DFT results

## gas-phase dissociation ZrMeF2⁻ → ZrF2 + CH3⁻
ωB97M-V//ωB97X-D3(BJ) results
remark: not checked against measurements; a ground state's spin is unsure
dissociation energy D_0: 4.00 eV